Simulation summary

HSE06 gives a Nb-for-Hf substitution adjacent to a Mg-for-Hf substitution in baddeleyite-type HfO2 (charge -2, spin 1/2, about C1 symmetry, nucleus: Hf with 7 O at 2.06 to 2.27 Å, 3.28 Å from the atom with the most spin) (remark: hardly checked against measurements for such a metal; the isotropic part lacks core polarization) a ¹⁷⁷Hf isotropic hyperfine parameter a_iso of 9.73 MHz and a dipolar ¹⁷⁷Hf hyperfine coupling constant T (A∥ = a_iso + 2T) of 0.27 MHz.